When Bi₂Sb (bismuth antimonide) (C2/m, No. 12) (+1% uniaxial strain along [001]) is calculated with PBEsol, the total energy per atom referenced to zero strain is 0.313 meV atom⁻¹ and the uniaxial tensile stress (negative in compression) is 0.229 GPa.

When NaBaBi (P-62m) (+2.25% biaxial strain in the (0001) plane, other dimensions held) is calculated with SevenNet-0 (machine-learned potential), the total energy per atom referenced to zero strain is 5.401 meV atom⁻¹ and the mean in-plane normal stress in the tension-positive convention is 0.954 GPa.